Calculated properties

DFT (r2SCAN) predicts that MnAs2O6 (#162) (remark: with a gain too small to trust) has a turn angle per unit length of the magnetic spiral of 520 ° per nm, a spin-spiral period of 7 Å and an angular deviation δθ from collinearity for the nearest twisted spin pair in the magnetic spiral of 68 degrees.